Calculated properties

Crystal; Case; Theory; Remark; Shortest Cl–Si bond length between adsorbate and surface [Å]
chlorine adatom on Si-terminated NbSi₂(10-12) bearing 9.1 preadsorbed chlorine atoms per square nanometre; 1.53 nm² cell; rev-vdW-DF2; "the surface itself rearranges; the layer rearranges into a higher form than its reference, and a lower one may exist; the layer has a lower arrangement that the search missed; the search may have missed a lower arrangement of the layer; may include a further rebuilding of the surface"; 2.06
Cl/WSi₂(112) (tetragonal, Si termination, O precoverage 14.5 nm⁻²); 1.24 nm² cell; rev-vdW-DF2; "the surface itself rearranges; the layer rearranges into a higher form than its reference, and a lower one may exist; the layer has a lower arrangement that the search missed; may include a further rebuilding of the surface"; 2.02
adsorbed atomic Cl on Si-terminated CoSi₂(111) precovered with CO at 3.6 × 10¹⁴ cm⁻²; 1.12 nm² cell; rev-vdW-DF2; -; 2.11